Within HSE06+D3(BJ), Ti₂SiPTe₂ (P4̄m2, tetragonal) is found to have a bulk modulus of 78 GPa.

AsInO<sub>3</sub> (Pnma) was studied in PBEsol, where its transverse speed of sound in a polycrystal equals 2.966 km/s and its elastic Debye temperature equals 425.3 K.

Within vdW-DF-cx, MgIn (C2/m) is found to have a formation energy of -0.09 eV per atom.

Within HSE06, Au6Sn5 (C2/c) (-0.75% biaxial strain in the (001) plane) is found to have a computed band gap of 0.00 eV.